Task: estimate the r2SCAN+rVV10 result for Au2Fr2S3 in C2/c, No. 15.
Answer: ΔE_f -0.8 eV/atom